harmonic transition-state theory on rev-vdW-DF2 gives the reaction cyclo[C(C(CH2)(CH3))CHCHC(CH3)(O)CHCH]* → cyclo[C(C(CH)(CH3))CHCHC(CH3)(O)CHCH]* + H* on Ru(10-11) (remark: this method missed its lab check on barriers) a 200 °C forward rate constant, log10(k/s⁻¹) of 7.5, a 300 °C forward rate constant, log10(k/s⁻¹) of 8.5, a 400 °C forward rate constant, log10(k/s⁻¹) of 9.1 and a log10 of the reverse rate constant in s⁻¹ at 300 °C, per site at unit coverages of 6.0.